[HSE06 hybrid DFT] gallium(III) arsenide, iridium substitutional on gallium (IrGa), charge 0, spin 1, about Cs symmetry, nucleus: As with 1 Ir at 2.41 Å and 3 Ga at 2.46 to 2.47 Å, 2.41 Å from the atom with the most spin (remark: the ground state is unsure; the isotropic part lacks core polarization; in a test radical the isotropic part was over 25% off the all-electron value): isotropic ⁷⁵As hyperfine coupling a = 110 MHz, axial ⁷⁵As hyperfine coupling b (A∥ = a + 2b) = 18.1 MHz